Computed values

Q: What does r²SCAN give for a (11-20) film of Hf$_4$InC$_2$Sb (ca. 8 Å thick, in the ordered crystal's own setting, outermost Sb sites occupied by Bi)?
A: The near-Fermi-level density of states (DOS, window half-width ≈ 0.2 eV) is 0.487 states/eV per atom.

Q: What does r²SCAN give for the Y$_4$ScAu$_5$ (110) surface in P4/mmm (7.4 Å thick)?
A: The E$_{surf}$ is 1.11 J m-2.